| crystal | space group | system | theory | remark | result |
|---|---|---|---|---|---|
| HfZrO4 | Pc | W on Hf's site next to Y on Hf's site, polar orthorhombic phase, Hf and Zr in alternate (001) planes, charge -1, spin 1, about C1 symmetry | HSE06 hybrid DFT | - | net spin magnetization summed over all Hf sites 0.02 electrons; net spin magnetization summed over all O sites 0.41 electrons; net spin magnetization summed over all W sites 1.52 electrons; net spin magnetization summed over all Y sites 0.00 electrons; net spin magnetization summed over all Zr sites 0.05 electrons |
| Cu | Fm-3m | solute element Bi at the (100)-oriented free surface, unreconstructed, with the step along [011], on the vicinal (9 -1 1) surface with terraces 11.4 Å wide, one Bi per 7.6 Å of step, with Bi as an adatom on the terrace | DFT (PBEsol) | converged only to about 0.04 eV | ΔΦ relative to the clean surface -0.14 eV |
| hydroxylated monoclinic HfO2(-111), with 2.3 terminal OH, 2.3 bridging OH and 2.3 H2O per nm² | - | reaction O-H* + Hf(NMe2)4 → O-Hf(NMe2)3* + HNMe2 (first ligand exchange), 1.31 nm² cell | r²SCAN+rVV10 | - | length of the newly formed Hf–O bond in the product 2.01 Å |
| clean wurtzite ZnO(10-10) | - | surface O atom (bonded to 2 Zn, and to Al of the adsorbate; 0.1 Å above the adsorbate-free surface's top heavy atom) beside the adsorbed product of the step AlMe2* → AlMe* + Me* (earlier: AlMe3 monomer dissociates at its bond to Me), coverage 0.75 per nm² | HSE06 ΔSCF on r²SCAN+rVV10 geometries | its lab check passed, but had no case like this; the product may have lower forms | E_B(O 1s) (adsorbate-free surface E_vac = 0, calibrated to one experimental line) 535.12 eV; XPS chemical shift of O 1s from the substrate component -0.25 eV |
| alpha-Al2O3 | R-3c | tantalum interstitial (Ta_i), charge -1, spin 1, about C1 symmetry, nucleus: Ta with 5 O at 2.14 to 2.23 Å and 2 Al at 2.34 Å, part of the defect and with the most spin | PBEsol on HSE06 geometries | transition-metal guests' couplings missed their lab check; this charge is never the stable one; the ground state is unsure; the orbital term is left out, and may be large; the isotropic part lacks core polarization | anisotropic hf constant b(¹⁸¹Ta) (defined by A∥ = a + 2b) -10.5 MHz |
| rutile TiO2 | P4_2/mnm | molybdenum atom occupying a titanium lattice site (Mo_Ti), charge 0, spin 1, about C2h symmetry, nucleus: Ti with 6 O at 1.93 to 2.00 Å, 3.59 Å from the atom with the most spin, mean of 2 alike | PBEsol on HSE06 geometries | hardly checked against measurements for such a metal | A_iso(⁴⁷Ti) -2.13 MHz; axial component of the ⁴⁷Ti hyperfine tensor, (A∥ − a_iso)/2 -0.35 MHz |
| product complex of the gas-phase ligand exchange Mo(CH2CHCH2)Cp(CO)2 + SiCl4 → MoCpCl(CO)2 + SiCl3CH2CHCH2 | - | singlet | ωB97M-V//ωB97X-D3(BJ) | not checked against measurements | ΔH(298 K) relative to separated reactants -6.5 kJ mol⁻¹ |
| gaseous GaMe3(SMe2) | - | name: (dimethyl sulfide)trimethylgallium | G0W0@ωB97X-D3(BJ)//ωB97X-D3(BJ) | not checked against measurements | IE of occupied level 14, numbered from the top with degenerate levels merged 24.3 eV; IE of occupied level 15, numbered from the top with degenerate levels merged 25.9 eV |
| bare molybdenum (110) substrate | - | band of the C-H stretch of CH3 bonded to In and Mo (the higher in wavenumber of 2 such; one mode per cell) at the reacting site after the step InMe3 → InMe2* + Me*, 1.1 nm² cell | r²SCAN+rVV10 | not checked against measurements; the product may have lower forms | integrated IR absorption intensity per cell, polarised along the surface normal 3.7 km/mol |
| quartz (SiO2) | P3_221 | pair made of a sodium interstitial and a gallium atom occupying a silicon lattice site (Na_i–Ga_Si), charge +1, spin 1/2, about C1 symmetry, nucleus: Na with 6 O at 2.18 to 2.58 Å, part of the defect, 3.47 Å from the atom with the most spin | r²SCAN on HSE06 geometries | HSE06, which gave the structure, may spread the hole too far; the isotropic part lacks core polarization | ²³Na isotropic hyperfine coupling constant -0.05 MHz; ²³Na dipolar hyperfine coupling T (A∥ = a_iso + 2T) 0.35 MHz |
| IrO2/o-Hf0.5Zr0.5O2/IrO2 stack in short circuit ((001)-oriented Pca2_1 film, O-terminated (100) electrodes) | - | 8 cation planes thick, ordered alloy, rutile IrO2 strained to fit the film, abrupt single-domain model, polarization counted from cubic fluorite, with 1/2 N added for each outermost cation at its top interface, at the top electrode | RPBE on r²SCAN+rVV10 geometries | the same calculation in r2SCAN+rVV10 missed its lab check; an electrode reconstructed; includes any change in the interface's bonding | ΔΦ_B for electrons (P away from electrode − P toward electrode) 0.20 eV |
| CdTe | F-43m | in biaxial tension in (100), equal strains in the plane, free along its normal | r2SCAN meta-GGA | not checked against measurements; approximate; only a few wavevectors were tested | true stress at the onset of the first instability (soft phonon mode) 6.23 GPa; nominal biaxial strain at the first lattice instability 19.9 % |
| amorphous Ga2O3 | - | Ga atom (bonded to 4 O; 2.84 Å from the defect) at interstitial H (charge -1; as H on metal; nearest metals Ga at 1.5 Å, Ga at 2.5 Å, Ga at 2.8 Å, Ga at 3.0 Å and Ga at 3.2 Å) | r2SCAN meta-GGA | not checked against measurements; a learned potential made the glass; usually not the lowest form at this charge; includes a lasting rearrangement of the glass; without the cell's charged background, about 0.2 eV higher per unit of positive charge; with the core hole its sign may differ | ΔE_B(Ga 1s, initial state) with respect to the pristine-film Ga average 0.23 eV; initial-state contribution to the Ga 1s binding energy shift, referenced to the same atom with no defect present -0.13 eV |
| amorphous mixed oxide of indium, gallium and zinc in the atomic proportions 1:3:2 | - | O atom (bonded to 2 In and 1 Ga; to 2 In and 2 Ga without the defect; 3.89 Å from the defect) at an O vacancy holding one H (charge -1; as H on metal; the missing O was bonded to 2 Ga and 1 Zn; nearest metals Ga at 1.5 Å, Ga at 1.6 Å, Zn at 2.0 Å, Ga at 3.5 Å and Zn at 3.5 Å) | r2SCAN meta-GGA | not checked against measurements; a learned potential made the glass; metals trap two of the electrons, and in HSE06 such forms are almost never as stable as charge +1; without the cell's charged background, about 0.2 eV higher per unit of positive charge; with the core hole its sign may differ | ΔE_B(O 1s, initial state) with respect to the pristine-film O average -0.26 eV; initial-state contribution to the O 1s binding energy shift, referenced to the same atom with no defect present -0.04 eV |
| m-ZrO2 | - | gold atom occupying a zirconium lattice site (Au_Zr), charge 0, spin 1/2, about C1 symmetry, nucleus: Zr with 7 O at 2.05 to 2.29 Å, 2.12 Å from the atom with the most spin | HSE06 hybrid DFT | this charge is never the stable one; the isotropic part is numerically unsure by about 3 MHz; the isotropic part lacks core polarization | zirconium-91 principal hyperfine coupling (smallest in magnitude) 10.5 MHz; ⁹¹Zr principal hyperfine coupling constant of intermediate magnitude 11.7 MHz; largest-magnitude principal value of the ⁹¹Zr hyperfine tensor 13.2 MHz |
| otherwise adsorbate-free Si(001)-(2×1) | - | reaction SiHCl2* → SiCl2* + H* (decomposition of an adsorbed fragment; the group's H moves to a surface Si atom that is three or more bonds from its site, and its Si atom bonds to a surface Si atom that is two bonds from its site) at the two atoms of one dimer (Si-SiHCl2 and Si-H), 2.36 nm² cell | r²SCAN+rVV10 | the reference surface relaxed to a lower form | zero-point energy difference between transition state and initial state -0.08 eV |
| amorphous oxide of Ga and Zn in the atomic ratio 1:2 | - | O atom (bonded to 2 Ga; to 2 Ga and 1 Zn without the defect; 2.27 Å from the defect) at an O vacancy (charge +2; the missing O was bonded to 1 Ga and 2 Zn; nearest metals Ga at 1.9 Å, Zn at 2.6 Å, Zn at 3.0 Å, Ga at 3.0 Å and Zn at 3.6 Å) | HSE06 on r²SCAN geometries | such values missed their lab check; a learned potential made the glass | ¹⁷O quadrupolar coupling constant C_Q -6.86 MHz |
| In-doped polar orthorhombic HfO2 (Pca2₁) with In on 6.25% of cation sites and charge-compensating vacancies on 1.56% of O sites | - | (001) film at -2% biaxial strain, one quasi-random Hf30In2O63 cell, lowest unconstrained path found for polarization reversal in 32 formula units | HSE06 on r²SCAN+rVV10 geometries | - | calculated E_g (at the transition state) 5.49 eV |
| the gas-phase ligand exchange WO(CH3)Cl3 + Al(CH3)3 → WO(CH3)2Cl2 + Al(CH3)2Cl | - | - | ωB97M-V//ωB97X-D3(BJ) | not checked against measurements | enthalpy of reaction at 298 K -64.0 kJ mol⁻¹; ΔG_r at 1 bar and 100 °C -64.8 kJ mol⁻¹; ΔG_r at 1 bar and 200 °C -65.2 kJ mol⁻¹; ΔG_r at 1 bar and 300 °C -65.7 kJ mol⁻¹; ΔG_r at 1 bar and 400 °C -66.1 kJ mol⁻¹ |
| gaseous W(tBu)F5 | - | name: (tert-butyl)pentafluorotungsten | binary-encounter-Bethe (BEB) theory on G0W0 levels//ωB97X-D3(BJ) | not checked against measurements | maximum total electron-impact ionization cross section 20.8 Å²; electron kinetic energy at the ionisation cross-section peak (E_peak) 94 eV |
| amorphous oxide of In and Ga in the atomic ratio 1:1 | - | hydroxyl's O at interstitial H (charge +1) | r²SCAN with a full core hole | such values missed their lab check; a learned potential made the glass; some sites include a lasting rearrangement of the glass | site-averaged O K-edge XANES centroid for O coordinated by 2 In (5 sites, range 528–548 eV, broadening 1 eV, aligned to the experimental ZnO peak) 539.26 eV; E_centroid (O K-edge XAS, 528–548 eV, 1 eV broadening, calibrated to expt. ZnO peak, avg. of the 9 sites bonded to 2 In + 1 Ga) 539.60 eV; site-averaged O K-edge XANES centroid for O coordinated by 3 In (5 sites, range 528–548 eV, broadening 1 eV, aligned to the experimental ZnO peak) 539.18 eV; E_centroid (O K-edge XAS, 528–548 eV, 1 eV broadening, calibrated to expt. ZnO peak, avg. of the 9 sites bonded to 1 In + 1 Ga) 539.69 eV; E_onset(defect) − E_onset(defect-free) for the O K edge of the same atom, averaged over 32 sites 1.85 eV; displacement of the oxygen K-edge absorption threshold energy from the same atom's defect-free value, minimum over 32 sites 0.77 eV |
| rhombohedral perovskite AlLaO3 | - | tin atom occupying an aluminum lattice site (Sn_Al), charge -1, atom: O with 1 Al at 1.80 Å, 1 Sn at 2.18 Å and 3 La at 2.28 to 3.23 Å, 2.2 Å from the defect | PBEsol ΔSCF on r²SCAN geometries | such values missed their lab check | O 1s core-level binding energy shift from the defect-free crystal -1.00 eV |
| GaN(10-10), with one OH on each top Ga and one H on each top N | - | etch step *Ga + *NH + HF(g) + HF(g) → *Ga-F + *NH-H + HF(g) (HF splitting its H-F bond over Ga and NH, with a second HF as the proton's relay), 0.99 nm² cell | r²SCAN+rVV10 | - | dipole moment change Δμ_z per cell (z pointing out of the surface, after minus before the step, any volatile product removed) -0.13 e Å |
| N2O* → NO* + N* on Ir(111) precovered with 7.8 Cl/nm² | - | 1.03 nm² cell | harmonic transition-state theory on optB88-vdW//rev-vdW-DF2 | the same calculation in rev-vdW-DF2 missed its lab check on clean surfaces' barriers; the layer rearranges into a higher form than its reference, and a lower one may exist; the search may have missed a lower arrangement of the layer; an earlier saddle may be higher | lg(k_rev/s⁻¹) at 300 °C, site-normalised, unit coverages 2.1 |